First-principles data

## triclinic In3As2Sb (space group P1, No. 1)
HSEsol results
calculated VBM–CBM gap: 0.00 eV